compound  system  method  remark  quadrupole coupling C_Q of ¹⁷O [MHz]
amorphous InGaZnO4 (cooled at 3 K/ps)  O atom (bonded to 3 Ga; 2.66 Å from the defect) at interstitial H (charge +1; as a hydroxyl; nearest metals Ga at 2.3 Å, Ga at 2.6 Å, In at 2.8 Å, In at 3.1 Å and In at 3.1 Å)  LAK on r2SCAN geometries  such values missed their lab check; a learned potential made the glass  5.13